Simulation summary

ZnNi2Se4 (space group I41/amd), neutral Zn interstitial (Zn_i), 28-site supercell; DFT (LDA) (remark: doubtful: a label or description may not fit the structure that was computed); near-Fermi-level density of states (DOS, window half-width ≈ 0.4 eV): 0.627 states/eV per atom
Pt5B2 (space group C2/c); GAM; near-Fermi-level density of states (DOS, window half-width ≈ 0.4 eV): 0.366 states/eV per atom
BaTi4O6 (space group P4/mmm); HSEsol; near-Fermi-level density of states (DOS, window half-width ≈ 0.4 eV): 0.312 states/eV per atom
Sc4InGeC2 (space group P-6m2), neutral vacancy on the C sublattice (V_C), 32-site supercell; DFT (r2SCAN); near-Fermi-level density of states (DOS, window half-width ≈ 0.4 eV): 0.385 states/eV per atom
Zr5C4O (space group C2/m); DFT (r2SCAN); near-Fermi-level density of states (DOS, window half-width ≈ 0.4 eV): 0.285 states/eV per atom
BaPt2Al2 (space group P4/nmm), neutral Pt interstitial (Pt_i), 30-site supercell; OFR2; near-Fermi-level density of states (DOS, window half-width ≈ 0.4 eV): 0.506 states/eV per atom
TiTa2Si2 (space group P4/mbm), Sb on the Si site (Sb_Si), site fraction 1/12; WC; near-Fermi-level density of states (DOS, window half-width ≈ 0.4 eV): 0.452 states/eV per atom
MoVPt2Se8 (space group P2), neutral Se vacancy (site 2 of 4), 24-atom cell; r2SCAN+rVV10 (remark: doubtful: the average over energy may be far from the value at the Fermi level itself, and can even change the other way); near-Fermi-level density of states (DOS, window half-width ≈ 0.4 eV): 0.258 states/eV per atom
Ta2MoCo9 (space group P-3m1), neutral vacancy on the Co sublattice (V_Co) (next to 8 Co, 1 Mo and 3 Ta), 36-site supercell; DFT (r2SCAN); near-Fermi-level density of states (DOS, window half-width ≈ 0.4 eV): 0.801 states/eV per atom
Ti4SiN2 (space group Cmcm); DFT (PBEsol); near-Fermi-level density of states (DOS, window half-width ≈ 0.4 eV): 0.504 states/eV per atom
TaNb2Fe8Al (space group P3m1), Cu on the Fe site (Cu_Fe) (site 2 of 4), site fraction 1/24; vdW-DF2; near-Fermi-level density of states (DOS, window half-width ≈ 0.4 eV): 1.181 states/eV per atom; spin polarization near the Fermi level: -2.00 %; net spin magnetisation per cell: 27.54 μ_B; maximum local spin moment: 1.503 μ_B
MoN (space group P31c), Zn on the Mo site (Zn_Mo) (site 1 of 2), site fraction 1/24; hybrid DFT (HSE06); near-Fermi-level density of states (DOS, window half-width ≈ 0.4 eV): 0.264 states/eV per atom
MoW3Pt8 (space group C2/m); DFT (r2SCAN); near-Fermi-level density of states (DOS, window half-width ≈ 0.4 eV): 0.514 states/eV per atom; excess enthalpy over a mechanical mixture of Immm WPt2 and Immm MoPt2: -0.862 meV/atom
AgCu8Se6 (space group R-3), I on the Se site (I_Se), site fraction 1/12; DFT (PBEsol); near-Fermi-level density of states (DOS, window half-width ≈ 0.4 eV): 0.479 states/eV per atom
Sc2Pt2In (space group P4/mbm), neutral vacancy on the Pt sublattice (V_Pt), 30-site supercell; OFR2; near-Fermi-level density of states (DOS, window half-width ≈ 0.4 eV): 0.655 states/eV per atom
TaMoS3Se (space group P-3m1), neutral Ta antisite on the Mo site (Ta_Mo), 36-site supercell; optB88-vdW; near-Fermi-level density of states (DOS, window half-width ≈ 0.4 eV): 0.426 states/eV per atom